Simulation summary

Task: estimate the PBEsol result for Y₄Sc₂O₉ (#14).
Answer: average distance from Sc to its 4 nearest neighbors 1.963 angstrom